{"formula": "K5LiSb2", "sg": "R-3m", "xc": "r2SCAN+D3(BJ)", "E_f [eV/atom]": -0.6}